Computed values

Compound, System, Method, Remark, Result
"Ge(111), with one H on each top Ge atom", "etch step (*Ge)GeBr3 → *GeBr + GeBr2(g) (GeBr2 leaving), 1.25 nm² cell", HSE06-D3(BJ)//r²SCAN+rVV10, "its k-points omit Γ, so the gap may be too wide", "lowest unoccupied orbital energy ε_LUMO of the slab relative to E_vac (post-step, any volatile product removed) -3.35 eV"
α-cristobalite SiO2(101) with a single-silanol surface concentration of 4.9 × 10¹⁴ cm⁻², "reaction O-AlMe2* + H2O2 → O-AlMe(OOH)* + CH4 (co-reactant's ligand exchange; following O-H* + AlMe3 → O-AlMe2* + CH4; the grafted Al is bonded to one O and one OH of the surface), 1.63 nm² supercell", HSE06-D3(BJ)//r²SCAN+rVV10, -, "lowest unoccupied orbital energy of the slab on the vacuum scale after the step, once any gaseous product has left -1.97 eV"